Compound & Symmetry & Method & Remark & CBM effective mass [mₑ] \\
\hline
NaAsS2 & C2/c & TASK & doubtful & 0.64 \\